1. Hg<sub>2</sub>SiTe<sub>4</sub> (space group I-42m): PBEsol formation energy from the elements -0.09 eV/atom
2. MgZnSn<sub>2</sub>P<sub>4</sub>O<sub>16</sub> (space group C2/m): MACE-MPA-0 (machine-learned potential) aggregate shear-wave velocity V<sub>S</sub> 3.526 km s⁻¹, elastic-constant Debye temperature T<sub>D</sub> 503.9 K